DFT results

Formula, Symmetry, Case, Method, Remark, Result, experiment
Pb7S2Se2Te3, C2/m, "neutral Se-on-S antisite, 42-atom cell", HSE06, -, calculated largest eigenvalue gap in the neighborhood of the Fermi level 0.887 eV; calculated energy gap between occupied and unoccupied states 0.887 eV, -
Cd6STe5, No. 21, "neutral Te-site vacancy (V_Te) (site 1 of 3), calculated in a cell of 24 atoms", WC, -, calculated largest eigenvalue gap in the neighborhood of the Fermi level 0.938 eV; calculated energy gap between occupied and unoccupied states 0.938 eV, -
CdZn5O6, No. 12, "neutral Zn-site vacancy (V_Zn) (site 3 of 3), calculated in a cell of 24 atoms", HISS, "doubtful: the run may have ended in a false, metastable or unconverged electronic or spin state", calculated largest eigenvalue gap in the neighborhood of the Fermi level 2.431 eV; calculated energy gap between occupied and unoccupied states 0.000 eV; highest spin magnetic moment among all atomic sites 0.361 μB, -
CdSn5O6, P1, -, BEEF-vdW, -, calculated largest eigenvalue gap in the neighborhood of the Fermi level 0.338 eV; calculated energy gap between occupied and unoccupied states 0.338 eV, -
MgCdZn2O4, No. 121, "neutral antisite Mg on the Zn sublattice (Mg_Zn), calculated in a cell of 32 atoms", M06, -, calculated largest eigenvalue gap in the neighborhood of the Fermi level 3.326 eV; calculated energy gap between occupied and unoccupied states 3.326 eV, -
beta-Si3N4, -, -, B3PW91, -, calculated largest eigenvalue gap in the neighborhood of the Fermi level 6.153 eV; calculated energy gap between occupied and unoccupied states 6.153 eV, Si3N4 (amorphous): band gap = 5.0 eV (stoichiometric)
GaAl5P2As4, No. 156, "neutral Al-site vacancy (V_Al) (site 2 of 5), calculated in a cell of 48 atoms", HSE06, "doubtful: the moment doesn't fit the electron count, so bands are partly filled on this k-mesh", calculated largest eigenvalue gap in the neighborhood of the Fermi level 0.889 eV; calculated energy gap between occupied and unoccupied states 0.000 eV; total spin moment per cell 1.5 μB; highest spin magnetic moment among all atomic sites 0.308 μB, -
cubic K2MnF6, -, -, GW (G0W0 from HSE06), -, calculated largest eigenvalue gap in the neighborhood of the Fermi level 8.380 eV; calculated energy gap between occupied and unoccupied states 8.380 eV, -
YLuGe2O7, No. 5, "H-for-O substitution (H_O) (site 3 of 4), 1 out of 21", HSE06, -, calculated largest eigenvalue gap in the neighborhood of the Fermi level 3.209 eV; calculated energy gap between occupied and unoccupied states 1.177 eV; total spin moment per cell 1 μB; highest spin magnetic moment among all atomic sites 0.094 μB, -
gamma-InSe, No. 160, -, HSE06+D3(BJ), -, calculated largest eigenvalue gap in the neighborhood of the Fermi level 0.692 eV; calculated energy gap between occupied and unoccupied states 0.692 eV, "band gap = 1.26 eV (γ, single crystal, 300 K, direct)"
InAl2BN4, P-42m, -, r2SCAN, -, calculated largest eigenvalue gap in the neighborhood of the Fermi level 2.505 eV; calculated energy gap between occupied and unoccupied states 2.505 eV, -
LiZn2AlO4, No. 121, "Pb-for-Al substitution (Pb_Al), 1 out of 5", HSE06, doubtful, calculated largest eigenvalue gap in the neighborhood of the Fermi level 1.599 eV, -